Simulation summary

Q: What does r2SCAN+rVV10 on rescaled rev-vdW-DF2 geometries give for N out-diffusion at the Ru(10-11) surface (10.6 at./nm² of adsorbed N (7 per simulation cell), weakest-bound atom migrating from the deeper (2.15–4.3 Å) to the shallower (≤ 2.15 Å) subsurface region, most stable site in each, others as surface spectators) (remark: not checked against measurements)?
A: The ZPE-uncorrected overall barrier is 0.75 eV.

Task: estimate the LAK on r2SCAN geometries result for an O atom (bonded to 2 In, 1 Ga and 1 Zn; 2.75 Å from the defect) at an O vacancy holding one H (charge +1; as H on metal; the missing O was bonded to 1 In and 2 Zn; nearest metals Zn at 1.9 Å, In at 1.9 Å, Zn at 1.9 Å, Ga at 3.5 Å and Ga at 3.7 Å) in In-Ga-Zn oxide (amorphous, 1:2:1 metal atomic ratio) (remark: such values missed their lab check; a learned potential made the glass; includes a lasting rearrangement of the glass).
Answer: ¹⁷O quadrupolar coupling constant C_Q -1.68 MHz